Computed values

DFT-r2SCAN run on WAg [Pm-3m], at 9 GPa finished: density of states within about 0.2 eV of the Fermi level = 1.142 states/eV per atom, mean Fermi velocity = 4.068 10⁵ m/s
DFT-PBEsol run on Sr2Pt3LiSb4 [P-4m2] finished: density of states within about 0.2 eV of the Fermi level = 0.356 states/eV per atom
AM05 run on ordered Sn₀.₅Ge₁.₅C₃ [R3m, rhombohedral] finished: density of states within about 0.2 eV of the Fermi level = 0.167 states/eV per atom
DFT (LDA) run on V2AlC MAX phase [P63/mmc], -2.4% biaxial strain in the (11-20) plane finished: density of states within about 0.2 eV of the Fermi level = 0.544 states/eV per atom
rVV10 run on rock-salt tantalum carbide finished: density of states within about 0.2 eV of the Fermi level = 0.321 states/eV per atom, mean Fermi velocity = 9.462 10⁵ m/s
LDA (VWN) run on thallium indium selenide TlInSe [C2/m, monoclinic], (001) in-plane biaxial strain of +1.5% finished: density of states within about 0.2 eV of the Fermi level = 0.191 states/eV per atom
r2SCAN+D3(BJ) run on KOsOCl₄ [C2/m, monoclinic], +0.8% uniaxial strain parallel to [010] finished: density of states within about 0.2 eV of the Fermi level = 0.534 states/eV per atom, spin polarisation near the Fermi level = -67.79 %, energy relative to the unstrained cell = 1.023 meV/atom, uniaxial stress, positive in tension = 1.804 GPa
DFT-r2SCAN run on hafnium ruthenium nitride Hf₄RuN₄ [I4/m, tetragonal] finished: density of states within about 0.2 eV of the Fermi level = 0.445 states/eV per atom
N12-SX run on Zr₂GeSb₃ [P-4m2, tetragonal] finished: density of states within about 0.2 eV of the Fermi level = 0.228 states/eV per atom
DFT-r2SCAN run on intermetallic Zr₃Ti₂VCu₂ [C2, monoclinic], lattice fixed to that of Zr₃Ti₂VPd₂ finished: density of states within about 0.2 eV of the Fermi level = 0.977 states/eV per atom, spin polarisation near the Fermi level = -17.59 %, largest spin moment on one atom = 1.950 μB
r2SCAN+D4 run on silver aluminum telluride AgAl₂Te₄ [P-42m, tetragonal] finished: density of states within about 0.2 eV of the Fermi level = 0.462 states/eV per atom
DFT-PBEsol run on platinum indium germanide Pt₅InGe [P4/mmm, tetragonal] finished: density of states within about 0.2 eV of the Fermi level = 0.472 states/eV per atom, shear modulus (Hill average) = 73.39 GPa, Young's modulus (Hill average) = 198.0 GPa, elastic constant C11 = 292.8 GPa, elastic constant C12 = 197.1 GPa, elastic constant C13 = 173.4 GPa